Within r2SCAN and r2SCAN+rVV10, NaSnP (P63mc) (remark: signs depend on the cell's orientation) is found to have a r33 Pockels coefficient of 2.15 pm/V, a r13 Pockels coefficient of -0.68 pm/V and a r51 Pockels coefficient of -0.63 pm/V.

Free carriers (electrons) in La3YO6 (Ia-3) was studied in HSE06+SOC, where its S at carrier concentration 1e+18 cm⁻³ and T = 300 K equals -428 μV K⁻¹, its S at carrier concentration 1e+19 cm⁻³ and T = 300 K equals -236 μV K⁻¹, its S at carrier concentration 1e+20 cm⁻³ and T = 300 K equals -82 μV K⁻¹ and its S at carrier concentration 1e+21 cm⁻³ and T = 300 K equals -20 μV K⁻¹.